Task: estimate the GGA-PBEsol result for Ru₃Co₄Ni (space group Amm2) (in the Fe₃Co₄Ni lattice).
Answer: density of states within about 0.2 eV of the Fermi energy 1.293 states/eV per atom, spin polarization ratio near the Fermi energy -3.93 % and max. atomic spin moment ms 1.129 μB